crystal & symmetry & method & result \\
\hline
V$_2$Nb$_3$Si$_3$ & P6$_3$/mcm, No. 193 & r²SCAN & density 6.56 g/cm³ \\
C$_5$H$_4$O$_2$N$_2$ & P2$_1$, No. 4 & r2SCAN+rVV10 shifted to the HSE06 gap & refractive index at 589 nm (at 28° from a) 1.48; refractive index at 589 nm (at 24° from c) 1.93; refractive index at 589 nm (along b) 1.94 \\
PdFeSi & P4/nmm, No. 129 & r²SCAN & mean Bader basin volume (Fe) 10.8 Å³; mean Bader basin volume (Pd) 16.3 Å³; mean Bader basin volume (Si) 11.9 Å³ \\
Sn$_2$Ni$_3$As$_2$ & R$\bar{3}$m, No. 166 & r²SCAN & electrons per atom (filled shells, As 4s) 1.7; band centre from the Fermi level (filled shells, As 4s) -11.11 eV; electrons per atom (filled shells, As 4p) 3.6; band centre from the Fermi level (filled shells, As 4p) -3.62 eV \\
Be2SeS & P-4m2 & r2SCAN shifted to the HSE06 gap & onset of direct absorption at 1 per μm 5.66 eV; theoretical onset above band gap 2.25 eV; onset of direct absorption at 10 per μm 6.14 eV; direct absorption at 589 nm 0.00 per μm; efficiency of an ideal solar cell 0.5 μm thick by direct absorption 0.0 % \\
CoTiP$_2$O$_8$ & P1, No. 1 & r2SCAN+U shifted to the HSE06 gap & theoretical onset above band gap 0.21 eV; onset of direct absorption at 10 per μm 4.18 eV; direct absorption at 589 nm 0.00 per μm; efficiency of an ideal solar cell 0.5 μm thick by direct absorption 7.1 % \\
Sc$_2$CBr$_2$ & R$\bar{3}$m, No. 166 & r2SCAN+rVV10 & field gradient Vzz (Br) 6.55 ×10²¹ V/m²; field gradient's asymmetry (Br) 0.00; quadrupole coupling size (Br) 48.9 MHz; highest NQR line (Br) 24.4 MHz \\
BaAgIn2 & Cmcm & r²SCAN & colour CIELAB (L*) 78; colour CIELAB (a*) -2; colour CIELAB (b*) -1; colour CIELAB (C*) 2 \\
Cd$_2$HgTe$_2$Se & Cmc2$_1$, No. 36 & r2SCAN+rVV10 & electrons per atom (filled shells, Hg 5d) 10; band centre from the valence band top (filled shells, Hg 5d) -6.61 eV; electrons per atom (filled shells, Cd 4d) 10; band centre from the valence band top (filled shells, Cd 4d) -8.33 eV; electrons per atom (filled shells, Te 5s) 1.9; band centre from the valence band top (filled shells, Te 5s) -10.90 eV \\
Pd$_4$Hf$_2$ScGe$_4$ & Immm, No. 71 & r²SCAN & resistivity times mean free path along worst axis 37.7 ×10⁻¹⁶ Ω m² \\
KNF5 & C2/m & r2SCAN+rVV10 & electron density of states mass 23 m_e; effective density of conduction states at 300 K 2.8e+21 per cm³; distance to the next conduction band of its spin 0.17 eV; distance to the conduction bottom of the other spin 4.53 eV; hole mass 19 m_e; hole mass within layers 14 m_e \\
TiZrSbAs & P$\bar{6}$m2, No. 187 & r²SCAN & volume 20.8 Å³ per atom \\
HfPuH$_4$ & P4/mmm, No. 123 & r²SCAN & states at Fermi level with spin-orbit coupling 0.25 per eV per atom \\
NpRb$_2$CsF$_6$ & C2/m, No. 12 & r²SCAN & energy above hull 64 meV/atom; cohesive energy 4.55 eV/atom; density 4.53 g/cm³; formation energy with spin-orbit coupling -3.340 eV/atom \\
Fe$_5$B$_6$ & Cmmm, No. 65 & r²SCAN & plasma frequency 4.04 eV; rms Fermi velocity 3.23 ×10⁵ m/s; resistivity times mean free path 10.7 ×10⁻¹⁶ Ω m²; lowest plasma frequency 2.19 eV; highest plasma frequency 4.72 eV; resistivity times mean free path along best axis 7.65 ×10⁻¹⁶ Ω m² \\
Ru$_5$ZrSc$_2$Si$_2$ & P4/mbm, No. 127 & r²SCAN & states at the Fermi level 0.65 per eV per atom \\